crystal & space group & system & theory & remark & result \\
\hline
clean (0001) facet of Ru & - & reaction Ru(EtCp)2 → C14H17Ru* + H* (by C-H scission; Ru(EtCp)2 = bis(ethylcyclopentadienyl)ruthenium) at a full inhibitor layer of trichloro(propyl)silane (bound by Si(nPr)Cl3 → SiC3H7Cl* + 2 Cl*; 1.3 per nm²), less one molecule per cell,, 1.57 nm² cell & r2SCAN+rVV10 & - & transition-state C–H distance (reacting atoms) 1.55 Å; transition-state H–Ru distance (reacting atoms) 1.76 Å; transition-state C–Ru distance (reacting atoms) 2.08 Å \\
AlSb & F$\bar{4}$3m & 1/6[11$\bar{2}$](111) slip, in the glide set, beside an intrinsic fault, as in twinning & HSE06 on r2SCAN geometries & not checked against measurements & γ$_{us}$ (normal relaxation only, referenced to perfect crystal) 1155 mJ/m²; generalised planar fault energy at full slip, measured from the fault-free crystal, with relaxation restricted to the normal direction 26.4 mJ/m² \\
nitrided SiO2 on Si(110) & - & Si atom (bonded to 2 O at 1.60 to 1.61 Å and 2 N at 1.69 to 1.73 Å; 0.8 Å into the amorphous SiO2 from the interface) in a stack & r2SCAN ΔSCF on HSE06 geometries & atoms' shifts narrowly missed their lab check; one small model of the interface; the frozen core made Si's shifts 12% too large in test molecules; includes this model's interface dipole & Si 2p binding energy shift relative to the average inside the Si layer 2.54 eV \\
the reaction Mo((CH3)3CN)2(N(CH3)2)2(g) + 4 SiH2I2(g) → MoSi2(s) + 2 CH3C(CH2)CH3(g) + 2 SiI4(g) + 2 CH3NCH2(g) + 6 H2(g) + N2(g) & - & - & RPBE//rev-vdW-DF2 & this method missed its lab check, putting depositions too far uphill & electronic contribution to the reaction energy 1.48 eV; reaction free energy at 200 °C with each gas at 1 bar -4.18 eV; reaction free energy at 300 °C with each gas at 1 bar -5.18 eV; reaction free energy at 400 °C with each gas at 1 bar -6.19 eV \\
InGaZnO$_4$ in a low-density amorphous state at 4.75 g/cm³ & - & O atom (bonded to 1 In and 2 Ga; 3.53 Å from the defect) at an O vacancy holding one H (charge +1; as H on metal; the missing O was bonded to 1 In, 1 Ga and 1 Zn; nearest metals In at 2.0 Å, Zn at 2.0 Å, Ga at 3.4 Å, In at 3.6 Å and Zn at 4.1 Å) & LAK on r2SCAN geometries & such values missed their lab check; a learned potential made the glass & ¹⁷O quadrupolar coupling constant C_Q 4.04 MHz \\
gas-phase reaction Sc(NMe2)3 → Sc(NMe2)2 + NMe2 & - & - & a collision-limit estimate on CCSD(T)//PBE0-D3(BJ) & not checked against measurements & log10 of an upper bound on the high-pressure rate constant in s⁻¹ at 200 °C -21.5; log10 of an upper bound on the high-pressure rate constant in s⁻¹ at 300 °C -14.3; log10 of an upper bound on the high-pressure rate constant in s⁻¹ at 400 °C -9.2 \\
interstitial oxygen impurity at an asymmetric coincidence boundary (Σ33, 33.6°) with ($\bar{2}$ $\bar{1}$3 5)/($\bar{3}$ $\bar{3}$ 2) planes in bcc molybdenum & - & site ranked 37 of 90 from the most stable by a learned potential, 0.72 solute atoms per nm² & LAK + Landauer transport & the same calculation in r2SCAN missed its lab check on pure metals' clean boundaries & added area-specific resistance vs. the undoped boundary 0.113 fΩ m²; AR 0.999 fΩ m²; average reflection probability R for electrons incident from the ($\bar{2}$ $\bar{1}$3 5) grain 54.2 %; average reflection probability R for electrons incident from the ($\bar{3}$ $\bar{3}$ 2) grain 53.7 %; Landauer conductance per unit cross-sectional area 0.5400 ×10¹⁵ S/m² \\
tetragonal BaTiO$_3$ & - & lanthanum atom occupying a titanium lattice site & DD-RSH-CAM & the perfect host is probably unstable at 0 K & d$_{NN}$(La–O) at q = 0 2.25 Å; off-center displacement of La (charge state 0) 0.11 Å; d$_{NN}$(La–O) at q = -1 2.25 Å; off-center displacement of La (charge state -1) 0.06 Å \\
α-quartz SiO$_2$ & P3$_2$21 & defect pair of a fluorine atom occupying an oxygen lattice site and an arsenic atom occupying a silicon lattice site, charge -1, spin 1/2, about C1 symmetry, nucleus: O with 1 Si at 1.58 Å and 1 As at 1.90 Å, part of the defect, 1.9 Å from the atom with the most spin & PBEsol on HSE06 geometries & this charge is never the stable one & Fermi contact hyperfine coupling a$_{iso}$ of ¹⁷O -21.2 MHz; electron–nuclear dipolar coupling constant T for ¹⁷O (A∥ = A$_{iso}$ + 2T) -12.1 MHz; C$_Q$(¹⁷O) -3.55 MHz; integrated spin magnetization in the atom's Voronoi volume 0.081 electrons \\
[Si(C$_2$H$_4$NO$_2$)$_2$(OH)$_4$]²⁻(aq) & - & octahedral, singlet, ligand bound by 2 amine N; ligand, in any protonation state: glycinate & B3LYP-D4/C-PCM with no outer waters & - & harmonic frequency of the highest-energy normal mode 3839 cm^-1 \\
wurtzite GaN & P6$_3$mc & antimony atom occupying a gallium lattice site, net spin 0 μB at charge +2 and 1 μB at charge +1 & r2SCAN meta-GGA & from an extrapolated curve; such barriers missed their lab check, and real ones can be far lower & classical barrier for electron capture at charge state +2 (configuration-coordinate diagram) 0.01 eV; Marcus barrier for conduction-band electron capture by the +2 charge state 0.02 eV; ΔE$_b$ for h⁺ capture (Marcus), initial charge state +1 0.66 eV \\
hexagonal wurtzite GaN with a cation-site Zn fraction of 2.08% and an anion-site O fraction of 2.08% & - & stress-free, one quasi-random Ga47ZnN47O cell & HSE06 hybrid DFT & the same calculation in r2SCAN+rVV10 missed its lab check & ε$_∞$,⊥ 5.06; ε∞ (E ∥ c) 5.20 \\
isolated neutral Sr–Pb diatomic system & - & lowest electronic state found & scalar-relativistic r2SCAN & - & highest occupied one-electron energy level at an internuclear separation of 1.4 Å -3.57 eV; highest occupied one-electron energy level at an internuclear separation of 1.5 Å -3.45 eV; highest occupied one-electron energy level at an internuclear separation of 1.6 Å -3.34 eV; highest occupied one-electron energy level at an internuclear separation of 1.8 Å -3.16 eV; highest occupied one-electron energy level at an internuclear separation of 2 Å -2.99 eV; highest occupied one-electron energy level at an internuclear separation of 2.2 Å -3.42 eV \\
gaseous ZnMe(CH2tBu) & - & name: methyl(neopentyl)zinc & binary-encounter-Bethe (BEB) theory on Hartree-Fock orbitals with an ωB97M-V threshold & not checked against measurements & maximum total EI cross section 19.2 Å²; E(σ$_{max}$) for electron-impact ionization 76 eV \\
Cu & Fm$\bar{3}$m & substitutional aluminum impurity & RPBE + defect scattering theory & - & residual resistivity per atomic percent in the dilute limit 1.12 μΩ cm per at.% \\
acetic acid adsorbed on fluorinated bixbyite Y2O3(111), with 3.1 bridging F per nm² & - & coverage 0.52 per nm², reacted: split into C2H3O2 (on Y) and H (on O), 1 O-H bond opened & RPBE-D3//r2SCAN+rVV10 & not checked against measurements; other products may be lower & reactive chemisorption energy, gas-phase reference (negative = exothermic) -2.24 eV \\
gas-phase reaction CoCp(CO)(CNMe) → CoCp(CO) + CNMe & - & CNMe: methyl isocyanide & a collision-limit estimate on CCSD(T)//PBE0-D3(BJ) & not checked against measurements; a large T1 diagnostic & log10 of an upper bound on the high-pressure rate constant in s⁻¹ at 200 °C -2.0; log10 of an upper bound on the high-pressure rate constant in s⁻¹ at 300 °C 1.6; log10 of an upper bound on the high-pressure rate constant in s⁻¹ at 400 °C 4.0 \\
wurtzite Zn0.67Mg0.33O with uncompensated vacancies on 2.08% of the O sites & - & stress-free, one quasi-random Zn32Mg16O47 cell, uniform polarization reversal through the layered hexagonal structure & DFT-LDA & the same calculation in r2SCAN+rVV10 missed its lab check; real films switch at far lower fields & homogeneous-switching coercive field from the path's steepest slope, forward 12.7 MV/cm; intrinsic E$_c$ from the steepest slope of the path (backward) 13.0 MV/cm \\
silicon (001) (clean, 2x1 reconstruction) & - & band of the wag of PH2 bonded to Ge (one mode per cell) at the reacting site after the step PH3(g) → PH2* + H* (at the two atoms of one dimer (bare Ge and bare Ge)), 2.4 nm² cell & DFT (PBEsol) & not checked against measurements; the product may have lower forms & IR intensity per cell with the field normal to the surface 1.5 km/mol \\
CH$_3$N(CH$_2$)CH$_3$(ads) → N(CH$_3$)$_2$(ads) + CH$_2$(ads) on Al-terminated theta-CuAl$_2$(001) & - & - & r2SCAN+rVV10//rev-vdW-DF2 & the same calculation in rev-vdW-DF2 missed its lab check & energy barrier for the surface reaction from the adsorbed initial state 0.97 eV \\
gas-phase reaction AuMe(NCMe) → AuMe + MeCN & - & NCMe: acetonitrile & a collision-limit estimate on ωB97M-V//PBE0-D3(BJ) & not checked against measurements & log10 of an upper bound on the high-pressure rate constant in s⁻¹ at 200 °C 5.4; log10 of an upper bound on the high-pressure rate constant in s⁻¹ at 300 °C 7.4; log10 of an upper bound on the high-pressure rate constant in s⁻¹ at 400 °C 8.9 \\
monoclinic HfO$_2$ & P2$_1$/c & defect pair of an interstitial hydrogen atom and a magnesium atom occupying a hafnium lattice site, charge 0, spin 1/2, about C1 symmetry, nucleus: O with 3 Hf at 2.08 to 2.15 Å and 1 O at 2.34 Å, 2.34 Å from the atom with the most spin & r2SCAN on HSE06 geometries & this charge is never the stable one & C$_Q$(¹⁷O) -3.71 MHz; integrated spin magnetization in the atom's Voronoi volume 0.253 electrons \\
β-Ga$_2$O$_3$ (space group C2/m) doped with 3.2×10²¹ cm⁻³ Sn (8.33% substitution on the Ga sublattice) & - & periodic array of neutral dopants, site beside 6 O, at the undoped r2SCAN lattice, site symmetry m, no spin-orbit coupling & r2SCAN meta-GGA & not checked against measurements & rms electron–defect scattering matrix element of the dopant multiplied by supercell volume Ω, for q = 0.87 Å⁻¹ at 1.74 eV from the conduction band edge 59 eV Å³ \\
the Σ13 (431)[-111] symmetric tilt grain boundary in diamond-cubic C & - & - & r2SCAN meta-GGA & - & largest interstitial site radius, taken to the nearest atomic centre rather than the atom's surface 1.80 Å \\
the aqueous cleavage of the Ge-Si bond of Ge(SiH3)(OH)2-SiH3 (a cluster model of SiGe) by HF2⁻ & - & 4 further explicit waters, etchant at 1 mol/L, direct path with no adduct & r2SCAN-D4/SMD//B3LYP-D4 & this method missed its lab check; ωB97M-V's barriers for Ge and SiGe are far above those from measured etch rates & effective activation Gibbs energy at 25 °C (maximum rise above the lowest preceding minimum, reactants included) 126.1 kJ mol⁻¹; log10(k$_{Eyring}$/s⁻¹) per bond at 25 °C with 1 mol/L etchant -9.3 \\
unmodified β-Ga$_2$O$_3$(010) surface & - & reaction Ga(acnac)* + Hacnac(g) → Ga(acnac)2* + H* (on O) (acnac = 4-iminopent-2-en-2-olate) at a top Ga atom (originally bonded to 3 O), 1.37 nm² cell & RPBE//r2SCAN+rVV10 & not checked against measurements; the surface is metastable, as it has a lower form & reaction energy ΔE for taking up the ligand -1.47 eV \\
a-In-Ga-O (cation ratio In:Ga = 3:1) & - & O atom (of those within 4 Å) whose 1s level changes most at an O vacancy holding two H (charge 0) & HSE06 on r2SCAN geometries & such values missed their lab check; a learned potential made the glass & 4-site mean of the magnitude of C_Q = eQV_zz/h for O-17 3.40 MHz; unsigned ¹⁷O QCC (C_Q), min. over 4 sites 2.31 MHz; ¹⁷O C_Q magnitude (max of 4 sites) 5.92 MHz; 1σ width of the distribution of oxygen-17 quadrupolar coupling (C_Q) magnitudes over 4 sites 1.70 MHz \\
4H-SiC & - & interstitial hydrogen atom, net spin 1 μB at charge 0 and 0 μB at charge -1, in a metastable form at charge -1 & DD-r2SCAN & one charge is never the lowest (negative U); such barriers missed their lab check, and real ones can be far lower & classical barrier for electron capture at charge state 0 (configuration-coordinate diagram) 0.87 eV; Marcus barrier for conduction-band electron capture by the 0 charge state 0.77 eV; ΔE$_b$ for h⁺ capture (Marcus), initial charge state -1 0.16 eV \\
C49 HfGe$_2$ & - & r2SCAN structure, axes c < a < b & LAK & - & G/A (ballistic) across (111) 0.389 ×10¹⁵ S/m² \\
aqueous-phase reaction of HF, aided by H$_3$O⁺, with the silicon nitride model compound Si(NH$_2$)$_3$-N(SiH$_3$)$_2$ to break the Si–N bond & - & 3 further explicit waters, etchant at 1 mol/L, its parts already together, associative path & r2SCAN-D4/SMD//B3LYP-D4 & this method missed its lab check; probably overstates the barrier, as another protonated group would leave first; ωB97M-V's Si-N barriers are far below those from measured etch rates & effective activation Gibbs energy at 25 °C (maximum rise above the lowest preceding minimum, reactants included) 75.1 kJ mol⁻¹; lg(k/s⁻¹) per bond from Eyring theory at 25 °C and c(preassociated etchant) = 1 mol/L -0.4 \\
monoclinic ZrO$_2$ & - & defect pair of an oxygen-site vacancy and a fluorine atom occupying an oxygen lattice site, charge 0, spin 1/2, on the O site with 4 Zr at a mean 2.21 Å and the O site with 3 Zr at a mean 2.09 Å, about C1 symmetry, nucleus: Zr with 6 O at 2.04 to 2.31 Å, 3.33 Å from the atom with the most spin & HSE06 hybrid DFT & hardly checked against measurements for such a metal; much of the isotropic part may be the PAW potential's error; the isotropic part is numerically unsure by about 3 MHz; the orbital term is left out, and may be large; the isotropic part lacks core polarization & smallest-magnitude principal value of the ⁹¹Zr hyperfine tensor 1.99 MHz; A(⁹¹Zr) principal value (middle in magnitude) 6.09 MHz; A(⁹¹Zr) principal value (largest in magnitude) 13.0 MHz \\
a single Pt adatom on one layer of pseudomorphic Ag on Pt(111) & - & - & transition-state theory on r2SCAN+rVV10 with PBEsol's prefactor & not checked against measurements; the slab's magnetism may be an artefact; the added element's arrangement is assumed & rate constant k$_{hop}$(25 °C) per path, easiest direction 6.4e+10 s⁻¹ \\